DFT (LDA) run on Sc/Nb co-doped orthorhombic Pbcn HfO2 with 12.5% Sc and 12.5% Nb on the cation sites, fully relaxed Hf24Sc4Nb4O64 supercell, one special quasi-random structure (remark: not checked against measurements) finished: shortest edge of the pseudocubic cell = 4.848 Å, middle edge of the pseudocubic cell = 5.131 Å, longest edge of the pseudocubic cell = 5.642 Å
r²SCAN+rVV10 run on OH-terminated amorphous Al2O3 (7.2 OH nm⁻²), full inhibitor layer of (dimethylamino)dimethyl(3,3,3-trifluoropropyl)silane (bound by SiMe2(C2H4CF3)(NMe2) + H* → SiC5H10F3* + C2H7N), inhibitor coverage 1.8 nm⁻² (molecules), 1.11 nm² cell (remark: one patch of a glass that a learned potential made; the slab has a lower form) finished: diameter of the widest opening once the most weakly held molecule is removed = 6.3 Å, fraction of the surface covered by the molecules' van der Waals spheres = 0.83, diameter of the widest opening = 1.8 Å, mean height of the molecules' top atoms above the surface = 3.9 Å
LAK on r²SCAN geometries run on amorphous In-Zn-O with In:Zn = 1:1, Zn atom (bonded to 4 O; 3.69 Å from the defect) at an O vacancy (charge 0; the missing O was bonded to 2 In and 3 Zn; nearest metals Zn at 1.7 Å, In at 2.0 Å, Zn at 2.2 Å, Zn at 2.6 Å and In at 2.6 Å) (remark: such values missed their lab check; a learned potential made the glass) finished: quadrupole coupling C_Q of ⁶⁷Zn = 25.0 MHz
DFT (r2SCAN) run on InGaZnO4 (amorphous, quench rate = 3 K/ps), O atom (bonded to 4 In; 3.80 Å from the defect) at an O vacancy holding one H (charge +1; as H on metal; the missing O was bonded to 1 In, 1 Ga and 2 Zn; nearest metals Ga at 1.9 Å, Zn at 2.1 Å, Zn at 2.5 Å, In at 2.6 Å and Ga at 3.5 Å) (remark: such values missed their lab check; a learned potential made the glass) finished: quadrupole coupling C_Q of ¹⁷O = 1.65 MHz, field-gradient asymmetry η = 0.25
ωB97X-D3(BJ) run on gaseous SiHMeCl2⁻, doublet, anion of: dichloro(methyl)silane (remark: the ion is at best metastable) finished: Cl-Si-H angle = 94 degrees
hybrid DFT (HSE06) run on an O vacancy with added NH near the interface of amorphous HfO2 on amorphous In2O3, 0.6 Å into the amorphous In2O3 from interface 1 (remark: one site in one model; a lower structure may be missing; not checked against measurements) finished: binding energy (positive if bound) relative to a free NH radical (Fermi level at the CBM of amorphous In2O3) = 3.30 eV
harmonic transition-state theory on rev-vdW-DF2 run on dissociation of adsorbed CH into C* and H* on Ru(10-11) (remark: this method missed its lab check on barriers) finished: log10 of the forward rate constant in s⁻¹ (200 °C) = 5.1, log10 of the forward rate constant in s⁻¹ (300 °C) = 6.6, log10 of the forward rate constant in s⁻¹ (400 °C) = 7.6, log10 of the backward rate constant in s⁻¹ (300 °C, per site at unit coverages) = 4.7
r²SCAN-D4/SMD//B3LYP-D4 run on the aqueous cleavage of the Si-O bond of Si(NHSiH3)(OSiH3)(OH)-OSiH3 (a cluster model of silicon oxynitride) by HF2⁻, 3 further explicit waters, etchant at 1 mol/L, associative path (remark: this method missed its lab check) finished: Gibbs energy barrier at 25 °C (largest rise from the reactants or any minimum reached first) = 38.6 kJ/mol, log10 of the Eyring rate per bond in s⁻¹ (25 °C, 1 mol/L of etchant) = 6.0